DFT results

We ran PBEsol on LuPa<sub>9</sub> (space group P4/nmm) and found that its net magnetic moment μ is 0.00 μ_B/atom.

We ran r2SCAN+rVV10 on Cd(IO<sub>3</sub>)<sub>2</sub> (space group I-4) and found that its net magnetic moment μ is 0.00 μ_B/atom.

When ReB2-type OsB<sub>2</sub> is calculated with r2SCAN, the net magnetic moment μ is 0.00 μ_B/atom.

When ErNiB<sub>4</sub> (space group Pbam) is calculated with r2SCAN (remark: 4f moments left out), the net magnetic moment μ is 0.00 μ_B/atom.

When PrRh3Ge7 (space group R-3c) is calculated with r2SCAN (remark: 4f moments left out), the net magnetic moment μ is 0.00 μ_B/atom.

When LaNi<sub>2</sub>Ge<sub>2</sub> (space group I4/mmm) is calculated with r2SCAN, the net magnetic moment μ is 0.00 μ_B/atom.

When AlSbO4 (space group P21212) is calculated with r2SCAN+rVV10, the net magnetic moment μ is 0.00 μ_B/atom.

When UPt<sub>3</sub> (space group R-3m) is calculated with r2SCAN, the net magnetic moment μ is 0.53 μ_B/atom.